DFT results

With one-shot HSE06 on r2SCAN+rVV10 orbitals and geometries, we obtain for an isolated slab with 7 metal-atom layers built from bulk ferroelectric Pca21 HfO2 in the (101) orientation (polar axis c, bare) (remark: this method missed its lab check; it may have no barrier to the lower form; only metastable; the k-mesh can miss a band edge) an ionization energy from the bulk VBM at the positive polar surface of 6.38 eV and a bulk-referenced IP on the negative side of the polarization of 8.68 eV.